ordered RhIn0.2Al0.8 [P4/mmm] | r2SCAN meta-GGA | shear modulus μ 103 GPa | Young's modulus (Y) 264 GPa
LiMgSn2Sr2 [P2_1/c] | r2SCAN meta-GGA | shear modulus μ 23 GPa | Young's modulus (Y) 57 GPa